Simulation summary

MnMoN2 (space group P-6m2), at 3 GPa
functional: DFT-LDA
electronic DOS in a window of about ±0.4 eV centered on the Fermi energy: 0.430 states/eV per atom
largest on-site spin moment: 2.386 μ_B

TaSi5C6 (space group P3m1)
functional: DFT (PBE)
electronic DOS in a window of about ±0.4 eV centered on the Fermi energy: 0.153 states/eV per atom

NbW$_3$S$_4$Te$_4$ (space group P3m1)
functional: PBE+D3(BJ)
remark: doubtful
electronic DOS in a window of about ±0.4 eV centered on the Fermi energy: 0.263 states/eV per atom

ordered Hf$_{0.25}$Zr$_{0.75}$N (space group P$\bar{3}$m1)
functional: DFT (PBE)
electronic DOS in a window of about ±0.4 eV centered on the Fermi energy: 0.260 states/eV per atom

cubic palladium disulfide
functional: PBE+D3(BJ)
electronic DOS in a window of about ±0.4 eV centered on the Fermi energy: 0.563 states/eV per atom
total energy with respect to the Pbca structure: 14.66 meV per atom

NiMo$_2$TiGe$_8$ (space group Pm), -3% (010) biaxial strain
functional: DFT (PBEsol)
electronic DOS in a window of about ±0.4 eV centered on the Fermi energy: 0.358 states/eV per atom

TBCCO-2201 (space group I4/mmm), +3% equibiaxial strain in (100), other strain components zero
functional: DFT (PBE)
remark: doubtful
electronic DOS in a window of about ±0.4 eV centered on the Fermi energy: 0.109 states/eV per atom
total energy per atom referenced to zero strain: 12.88 meV per atom

V10Ge3Si3 (space group P-62m)
functional: DFT (PBEsol)
electronic DOS in a window of about ±0.4 eV centered on the Fermi energy: 0.849 states/eV per atom

AgH$_2$N (space group I$\bar{4}$), external pressure of 2 GPa
functional: DFT (PBEsol)
electronic DOS in a window of about ±0.4 eV centered on the Fermi energy: 0.143 states/eV per atom

Mg2Ni (space group P6222), at 20 GPa
functional: LAK
electronic DOS in a window of about ±0.4 eV centered on the Fermi energy: 0.406 states/eV per atom

elemental manganese (space group I4/mmm)
functional: AM05
electronic DOS in a window of about ±0.4 eV centered on the Fermi energy: 1.324 states/eV per atom
largest on-site spin moment: 1.553 μ_B
lab value: Mn (α-Mn, I-43m): ordered moment = 1.9 μB (for Mn, first of four inequivalent Mn sites)

ZrSn3Se8 (space group R-3m)
functional: DFT (PBEsol)
remark: doubtful
electronic DOS in a window of about ±0.4 eV centered on the Fermi energy: 0.264 states/eV per atom